Crystal  System  Theory  Remark  Indium 3d core-level binding energy minus its mean value in the film without defects [eV]
amorphous InGaZnO4  In atom (with a share of the trapped electrons; neighbours O at 2.11, 2.27, 2.32, 2.40 and 2.44 Å; nearest metal Ga at 2.65 Å; 2.29 Å from the defect) at an O vacancy holding one H (charge -1; as H on metal; the missing O was bonded to 3 In and 1 Ga; nearest metals Ga at 2.0 Å, Ga at 2.2 Å, In at 2.3 Å, In at 2.3 Å and In at 2.9 Å)  r²SCAN ΔSCF  not checked against measurements; a learned potential made the glass; metals trap two of the electrons, and in HSE06 such forms are almost never as stable as charge +1; includes a lasting rearrangement of the glass; without the cell's charged background, about 0.2 eV higher per unit of positive charge  -0.23